formula; space group; functional; remark; computed electronic band gap [eV]
Mn₅V₂O₁₂H₄; C2/m; r2SCAN+U; -; 1.95
MoCs₃S₃; C2/m; HSE06 hybrid DFT; -; 1.78
GaBaAs; C2/m; HSE06 hybrid DFT; -; 0.00
Ba₄SiAs₄; P4₂/nmc; HSE06 hybrid DFT; -; 0.87
TiMo(PO4)3; R3c; HSE06 hybrid DFT; -; 1.86
Lu2CuGe4O12; P-1; r2SCAN+U; -; 2.63
LiPuO2(PO4); P-1; HSE06 hybrid DFT; -; 3.16
Ga₂MgTe₄; P4̄2m; HSE06 hybrid DFT; -; 1.48
BiY₂H₃; C2/m; HSE06 hybrid DFT; -; 0.30
WV₂; P3̄m1; r2SCAN meta-GGA; -; 0.00
Ba₃TeO₄Br₂; Amm2; HSE06 hybrid DFT; -; 4.47
Ag₄Cl₃F₂; C2/c; HSE06 hybrid DFT; -; 0.00
FeCrSrP₂; I4̄m2; r2SCAN meta-GGA; -; 0.00
RhFeCoS₄; P4₁22; r2SCAN meta-GGA; -; 0.00
C₂H₉GeNO; Pnma; r2SCAN+rVV10; -; 3.86
Re₂BiO₆; C2/c; r2SCAN meta-GGA; -; 0.00
Dy(IO₃)₃·2H₂O; P1̄; HSE06 hybrid DFT; 4f levels left out; 5.11
ThCuNaS₃; Cmcm; HSE06 hybrid DFT; -; 2.83
Cu₂TiP₂; P6₃/mmc; HSE06 hybrid DFT; -; 0.00
PbInPuBr6; P-31c; HSE06 hybrid DFT; -; 2.57
In₄Br₇; C2/c; HSE06 hybrid DFT; -; 2.83
Ba₂B₂O₅; P2₁/c; HSE06 hybrid DFT; -; 5.51
Co2InBr8; C2/m; HSE06 hybrid DFT; -; 0.49
InAu₆Ba₁₂; Im3̄; r2SCAN meta-GGA; -; 0.00